Computed values

At the GGA-PBEsol level, tetragonal NbRu2Al in P4/mmm, no. 123 (-0.5% isotropic strain within the (100) plane) shows a theoretical band gap of 0.00 eV.
According to HSE, orthorhombic Nb2PtNi3 in Pmm2, no. 25 has a theoretical band gap of 0.00 eV.
At the r2SCAN+rVV10 level, triclinic C12H10N2Te2 in P1, no. 1 (pressure: 3 GPa) shows a theoretical band gap of 1.60 eV.
At the r²SCAN level, triclinic Zn4Cd6SeSTe8 in P1, no. 1 shows a theoretical band gap of 1.22 eV.
At the GGA-PBEsol level, rhombohedral Ga2Al2N3P in R3m, no. 160 (-1% isotropic strain within the (0001) plane) shows a theoretical band gap of 0.00 eV.
According to r2SCAN+SOC, hexagonal MnNi6Ga in P-6m2, no. 187 has a theoretical band gap of 0.00 eV.
At the HSE level, ZrRhGa in P-62m shows a theoretical band gap of 0.00 eV.
At the r²SCAN level, trigonal Lu3IrCo2 in P-3m1, no. 164 shows a theoretical band gap of 0.00 eV.